When N<sub>2</sub>H<sub>4</sub>(ad) → 2 NH<sub>2</sub>(ad) on Mo(110) ((CH<sub>3</sub>)<sub>3</sub>CN precoverage: 1.7 nm⁻²) (1.75 nm² cell) is calculated with optB88-vdW//rev-vdW-DF2 (remark: the same calculation in rev-vdW-DF2 missed its lab check on clean surfaces' barriers), the activation barrier from the adsorbed reactant is 0.19 eV and the reverse activation barrier from the separately adsorbed products is 3.00 eV.

When the Nb + Cd system (two neutral atoms in free space) (lowest electronic state found, positive if the Cd end is positive) is calculated with scalar-relativistic r2SCAN, the dipole moment (1.3 Å apart) is -2.51 D, the dipole moment (1.4 Å apart) is -2.41 D, the dipole moment (1.5 Å apart) is -2.25 D, the dipole moment (1.6 Å apart) is -2.11 D, the dipole moment (1.8 Å apart) is -1.72 D and the dipole moment (2 Å apart) is -1.13 D.

We ran r²SCAN on a Zn atom (bonded to 4 O; 2.77 Å from the defect) at interstitial H (charge -1; as H on metal; nearest metals In at 2.0 Å, In at 2.1 Å, In at 2.3 Å, Zn at 2.8 Å and Ga at 3.4 Å) in amorphous In-Ga-Zn-O (In:Ga:Zn = 5:1:3) (remark: not checked against measurements; a learned potential made the glass; usually not the lowest form at this charge; without the cell's charged background, about 0.2 eV higher per unit of positive charge; with the core hole its sign may differ) and found that its initial-state Zn 1s binding-energy shift (relative to its element's mean in the defect-free film) is -0.10 eV and its initial-state Zn 1s binding-energy shift (relative to the same atom without the defect) is 0.17 eV.

When the gas-phase bond fission of C<sub>3</sub>F<sub>6</sub> yielding CF<sub>3</sub>CCF<sub>2</sub> + F (parent molecule: hexafluoropropene) is calculated with r2SCAN-D4//ωB97X-D3(BJ) (remark: not checked against measurements), the bond dissociation energy at 0 K is 4.96 eV.

We ran LAK on r2SCAN geometries on a Ga atom (bonded to 4 O at 1.83 to 1.87 Å) (the 4th highest in coupling of 4 such) in amorphous In-Ga-Zn-O (In:Ga:Zn = 1:4:1) (defect-free, quenched sample 1) (remark: such values missed their lab check; a learned potential made the glass) and found that its quadrupole coupling C_Q of ⁷¹Ga is -15.1 MHz.

When O at an interstitial site in amorphous In-Ga-Zn oxide (In:Ga:Zn = 3:1:2 at. ratio) (at a site where it rests at charge 0 as a peroxide ion, with O bonded to Ga at 1.89 Å, In at 2.25 Å, and O bonded to In at 2.29 Å, In at 2.31 Å) is calculated with DD-PBE0 (remark: a learned potential made the glass; not checked against measurements, and a related check on crystals missed; one site in one model), the transition level below conduction band (0/-2) is 1.08 eV and the transition level above valence band (0/-2) is 1.85 eV.

When a freestanding 0.61-nm-thick (100)-oriented thin film of scandium trialuminide (Al<sub>3</sub>Sc) (Pm-3m, no. 221) (3 atomic layers, both faces Al-terminated, 300 K, current along [011]) is calculated with PBEsol on rescaled r2SCAN geometries (remark: not checked against measurements), the ballistic conductance per width is 5.57 G₀/nm, the ballistic conductance per cross-sectional area is 0.706 ×10¹⁵ S/m², the ratio to the bulk's ballistic conductance per area is 1.23 and the ratio to the bulk's conductivity (at the same constant relaxation time) is 0.854.

When the aqueous cleavage of the Si-N bond of Si(NHSiH3)2(OH)-NHSiH3 (a cluster model of silicon nitride) by NH2OH (by its O) (3 further explicit waters, etchant at 1 mol/L, associative path) is calculated with LC-ωPBE-D3(BJ)/SMD//B3LYP-D4 (remark: this method missed its lab check; the change with temperature is unreliable; ωB97M-V's Si-N barriers are far below those from measured etch rates), the log10 of the Eyring rate per bond in s⁻¹ (80 °C, 1 mol/L of etchant) is 2.4.

We ran r2SCAN+rVV10 on the etch step (*N)2(*NH)Si(NH2) + H2O(g) → (*N)(*NH)Si(NH2)(OH) + *NH (H2O breaking the Si-N back bond (to *N)) on amorphous Si<sub>3</sub>N<sub>4</sub> functionalized with NH<sub>2</sub> (4.3/nm²) and NH (4.3/nm²) (at the Si that starts bonded to N at 1.71, N at 1.71, N at 1.81 and N at 1.85 Å, whose 1.85 Å bond breaks, 1.16 nm² cell) (remark: one patch of a glass that a learned potential made; one site of one small amorphous model; the surface is metastable, as it has a lower form) and found that its Si-O distance at the transition state (a bond that the reaction forms) is 2.10 Å, its N-H distance at the transition state (a bond that the reaction forms) is 2.39 Å, its O-H distance at the transition state (a bond that the reaction breaks) is 0.97 Å and its Si-N distance at the transition state (a bond that the reaction breaks) is 2.08 Å.

When a vacancy of In next to a vacancy of O in bixbyite In2O3 (Ia-3) (charge -1, on the In site with 6 O at 2.13 to 2.23 Å, atom: In with 5 O at 2.10 to 2.14 Å, 2.4 Å from the defect) is calculated with r2SCAN ΔSCF (remark: such values missed their lab check, which had only other elements), the core-level In 3d binding-energy shift (relative to the same site in the perfect crystal) is 0.36 eV, the core-level In 3d binding-energy shift (relative to the mean over In's sites in the perfect crystal) is 0.32 eV, the initial-state part of the In 3d shift (relative to the same site in the perfect crystal) is 0.42 eV and the final-state (screening) part of the In 3d shift (relative to the same site in the perfect crystal) is -0.06 eV.

When an In atom (neighbours O at 2.16, 2.17, 2.19, 2.20, 2.29 and 2.33 Å; nearest metal Zn at 3.04 Å; 5.35 Å from the defect) at an O vacancy (charge +1; the missing O was bonded to 2 In and 1 Zn; nearest metals In at 1.9 Å, In at 1.9 Å, Zn at 2.9 Å, Zn at 3.4 Å and Ga at 3.6 Å) in amorphous InGaZnO4 is calculated with LAK on r2SCAN geometries (remark: a learned potential made the glass; this form is never the stable one in HSE06), the net s spin on the atom (in its PAW sphere) is 0.001 electrons, the net p spin on the atom (in its PAW sphere) is 0.000 electrons and the net d spin on the atom (in its PAW sphere) is 0.000 electrons.

We ran r2SCAN-D4//ωB97X-D3(BJ) on the gas-phase dissociative electron attachment e⁻ + MoI3 → MoI2 + I⁻ (remark: not checked against measurements) and found that its thermochemical threshold energy at 0 K is -0.34 eV.

When the gas-phase dissociative ionization e⁻ + ScCl3(NHMe2) → ScCl3⁺ + HNMe2 + 2 e⁻ is calculated with B2GP-PLYP-D3(BJ)//ωB97X-D3(BJ) (remark: not checked against measurements), the thermochemical threshold energy at 0 K is 12.85 eV.

We ran transition-state theory on optB88-vdW//r2SCAN+rVV10 on the reaction Ru(EtCp)2 → C14H17Ru* + H* (by C-H scission; Ru(EtCp)2 = bis(ethylcyclopentadienyl)ruthenium) on clean (0001) facet of Co (0.84 nm² cell, gas at 10 Pa) (remark: r2SCAN+rVV10 missed its lab check on sticking probabilities; a lower, reacted state exists; assumes that the H is carried off; crowded by its periodic images; the saddle may be that of another motion; with estimated vibrations) and found that its log10 of the net rate per site in s⁻¹, ignoring competing reactions (150 °C) is 4.0, its log10 of the net rate per site in s⁻¹, ignoring competing reactions (250 °C) is 3.5, its log10 of the net rate per site in s⁻¹, ignoring competing reactions (350 °C) is 2.8 and its log10 of the net rate per site in s⁻¹, ignoring competing reactions (450 °C) is 2.3.

When V<sub>3</sub>Ga<sub>2</sub>N (P4<sub>1</sub>32, no. 213) is calculated with r²SCAN (remark: a lower, magnetic state may exist), the lattice constant a is 6.557 Å. In experiments on it, a = 6.62 Å (cubic).

When a dangling bond of Si3≡Si• type near the Si(001)/SiO<sub>2</sub> interface (model 3) (0.9 Å into the Si from interface 2) is calculated with HSE06 (remark: one site in one model; shallow levels aren't counted), the stable charge with the Fermi level at the VBM of Si is 0.00 e and the stable charge with the Fermi level at the CBM of Si is -1 e.

We ran LDA on polar orthorhombic Hf<sub>0.5</sub>Zr<sub>0.5</sub>O<sub>2</sub> (space group 29) with cation-site Y at 6.25% and compensating O vacancies on 1.56% of the O sublattice ((001) film at +3% biaxial strain, one quasi-random Hf15Zr15Y2O63 cell) (remark: not checked against measurements) and found that its mean static permittivity (at fixed strain) is 26.1, its static permittivity normal to the film (at fixed strain) is 26.6, its mean optical permittivity is 5.24, its static permittivity along the long axis a (at fixed strain) is 22.0, its static permittivity along b (at fixed strain) is 29.8 and its static permittivity along the polar axis c (at fixed strain) is 26.6.

When PtGa (P213) (r2SCAN structure) is calculated with r2SCAN+SOC, the ballistic conductance per area (across the (001) plane) is 0.252 ×10¹⁵ S/m², the ballistic conductance per area (across the (110) plane) is 0.255 ×10¹⁵ S/m² and the ballistic conductance per area (across the (111) plane) is 0.257 ×10¹⁵ S/m².

We ran ωB97M-V/SMD//B3LYP-D4 on the first transition state in the aqueous cleavage of the Si-Si bond of Si(OH)3-SiH3 (a cluster model of silicon) by water (2 further explicit waters, in pure water, associative path; at this point: Si-O forms and 2 H transfers) and found that its Si-Si Wiberg bond order (bond to the leaving group) is 0.85, its intrinsic atomic orbital charge on the central Si is 1.54 e, its intrinsic atomic orbital charge on the leaving Si is 0.23 e and its Si-O Wiberg bond order (forming bond) is 0.52.

When gas-phase ligand exchange between TiF<sub>4</sub> and SiH<sub>2</sub>Cl<sub>2</sub> to form TiHF<sub>3</sub> and SiHCl<sub>2</sub>F is calculated with PW6B95-D3(BJ)//ωB97X-D3(BJ) (remark: not checked against measurements), the reaction enthalpy at 298 K is 52.5 kJ/mol.

We ran scalar-relativistic LDA on the Mg + Ar system (two neutral atoms in free space) (lowest electronic state found, relative to the separate atoms) (remark: not checked against measurements) and found that its interaction energy (0.4 Å apart) is 1047.8 eV, its interaction energy (0.45 Å apart) is 778.9 eV, its interaction energy (0.5 Å apart) is 575.0 eV, its interaction energy (0.6 Å apart) is 329.1 eV, its interaction energy (0.7 Å apart) is 202.5 eV and its interaction energy (0.8 Å apart) is 133.2 eV.

When the reaction Ru(tmm)(CO)3 → C7H5O3Ru* + H* (by C-H scission; Ru(tmm)(CO)3 = tricarbonyl(trimethylenemethane)ruthenium) on bare Ru(0001) (1.01 nm² cell) is calculated with optB88-vdW//r2SCAN+rVV10 (remark: r2SCAN+rVV10 missed its lab check on barriers), the transition-state energy (relative to the separated reactants) is -2.72 eV.

We ran HSE06 on r2SCAN geometries on an In atom (neighbours O at 2.06, 2.13, 2.18, 2.18 and 2.19 Å; nearest metal Zn at 2.94 Å; 4.95 Å from the defect) at an O vacancy (charge +1; the missing O was bonded to 1 In and 3 Zn; nearest metals Zn at 1.3 Å, Zn at 1.7 Å, Zn at 2.3 Å, In at 2.6 Å and Zn at 3.3 Å) in non-crystalline In-Zn oxide of metal composition In:Zn = 1:5 (remark: a learned potential made the glass; it may ionize in a larger cell; this form is never the stable one in HSE06) and found that its net s spin on the atom (in its PAW sphere) is 0.003 electrons, its net p spin on the atom (in its PAW sphere) is 0.002 electrons and its net d spin on the atom (in its PAW sphere) is 0.001 electrons.

We ran r2SCAN+rVV10 on SrTiO<sub>3</sub> in its perovskite form ((001) film clamped to the lattice of SrVO3, space group I4cm) (remark: not checked against measurements) and found that its strain energy relative to the stress-free cell is 41.3 meV per formula unit, its mean in-plane stress (positive if tensile) is -6.0 GPa and its imposed biaxial strain (positive if tensile) is -2.03 %.

When the aqueous transformation of the reactants H<sub>2</sub>O<sub>2</sub> and In(OH)<sub>2</sub>(OIn(OH)<sub>2</sub>(H<sub>2</sub>O))(H<sub>2</sub>O) into the products In(OH)<sub>2</sub>(OOH)(H<sub>2</sub>O) and In(OH)<sub>3</sub>(H<sub>2</sub>O) (undissociated molecules at 1 mol/L in pure water, no explicit solvent) is calculated with ωB97M-V/SMD//B3LYP-D4 (remark: checked against only a few measurements), the Gibbs energy of reaction at 25 °C is 43.7 kJ/mol and the electronic energy of reaction is 65.1 kJ/mol.

When a silicon divacancy in 4H-carborundum (on the quasi-cubic site of Si and the quasi-cubic site of Si, net spin 2 μB at charge 0 and 3 μB at charge -1) is calculated with HISS (remark: the same atoms are lower as another defect; the spin is unsure; may be a broken-symmetry spin state), the mass-weighted displacement ΔQ between the charge states (0/-1) is 1.16 amu^½ Å and the largest displacement of an atom between the charge states (0/-1) is 0.11 Å.

When penetration of atomic oxygen into the silicon-terminated (112) surface of tetragonal-phase WSi<sub>2</sub> (1.2 O atoms/nm², from its most stable site on the surface to that up to 2.15 Å deep) is calculated with RPBE + harmonic transition-state theory on rescaled rev-vdW-DF2 geometries and vibrations (remark: not checked against measurements), the log10 of the rate constant in s⁻¹ (200 °C) is -18.5, the log10 of the rate constant in s⁻¹ (300 °C) is -13.0 and the log10 of the rate constant in s⁻¹ (400 °C) is -9.1.

When the reaction O-H* + WCl5 → O-WCl4* + HCl (first ligand exchange) on hydroxylated α-Al2O3(0001), with 15.3 bridging OH per nm² (1.37 nm² cell) is calculated with r2SCAN+rVV10 (remark: the saddle covers only part of the step), the H-Cl distance at the transition state (a bond that the reaction forms) is 2.05 Å, the W-O distance at the transition state (a bond that the reaction forms) is 1.83 Å, the O-H distance at the transition state (a bond that the reaction breaks) is 0.99 Å, the W-Cl distance at the transition state (a bond that the reaction breaks) is 2.43 Å and the lower bound on the transition state's imaginary frequency is 725 cm-1.

When O-vacancy defect near the interface of an amorphous HfO<sub>2</sub> film on amorphous InGaZnO<sub>4</sub> (1.0 Å into the amorphous InGaZnO4 from interface 1, total charge +1, reaction: H in the O vacancy → the vacancy + H on a nearby anion) is calculated with HISS + transition-state theory with a kT/h prefactor (remark: one path at one site in one model; may include a change elsewhere in the stack; not checked against measurements), the log10 of the zero-point-corrected forward rate per second (at 125 °C) is 3.9 and the log10 of the zero-point-corrected forward rate per second (at 400 °C) is 7.8.

We ran r²SCAN on Ru at the Cu(111)/N-terminated wurtzite AlN(000-1) coincidence interface (one solute atom per 0.72 nm², matched at 13:9 surface cells, rotated by 13.9°, AlN strained by -2.2% and -2.2%) (remark: not checked against measurements; an idealized interface, with no sites tried inside the AlN; the fracture surfaces are metastable; a lower, rearranged form isn't counted; the conductor would break within itself first) and found that its free-surface segregation energy from a substitutional site in bulk Cu (negative if bound) (solute on the Cu fracture surface) is 0.03 eV.

When an O atom (neighbours In at 2.08 Å (which has 6 O), In at 2.13 Å (5 O), In at 2.14 Å (6 O), In at 2.55 Å (6 O); 2.46 Å from the defect) at interstitial H (charge -1; as H on metal; nearest metals In at 1.9 Å, In at 2.0 Å, Ga at 2.8 Å, Ga at 3.0 Å and In at 3.3 Å) in amorphous In-Ga-Zn-O (In:Ga:Zn = 2:2:1) is calculated with LAK on r2SCAN geometries (remark: such values missed their lab check; a learned potential made the glass; usually not the lowest form at this charge), the quadrupole coupling C_Q of ¹⁷O is 2.66 MHz and the field-gradient asymmetry η is 0.25.

When interstitial W in zinc-blende GaAs (F-43m) (in its lowest form at each charge) is calculated with DD-r2SCAN, the lowest principal value of the elastic dipole (positive if it expands the crystal) (charge +2, Fermi level at the valence band top) is 5.1 eV, the middle principal value of the elastic dipole (positive if it expands the crystal) (charge +2, Fermi level at the valence band top) is 6.6 eV and the highest principal value of the elastic dipole (positive if it expands the crystal) (charge +2, Fermi level at the valence band top) is 6.6 eV.